{"formula": "Cu2In2SSe3(110) surface", "sg": "C2", "case": "outermost layer Cu, subsurface Se, from the bulk band edges", "xc": "hybrid DFT (HSE06)", "VBM depth below vacuum [eV]": 5.7}